Computed values

Calculations on NiAl in Pm-3m (in shear on (112) along [-1-11], other stresses relaxed) with DFT (r2SCAN) yield a length of the most stretched Ni–Ni bond at 17.5% shear strain of 3.192 Å, a length of the most stretched Ni–Ni bond at 21% shear strain of 3.260 Å, a length of the most stretched Ni–Ni bond at 24.5% shear strain of 3.325 Å, a length of the most stretched Ni–Ni bond at 28% shear strain of 3.390 Å, a length of the most stretched Ni–Ni bond at 31.5% shear strain of 3.452 Å and a length of the most stretched Ni–Ni bond at 35% shear strain of 3.509 Å.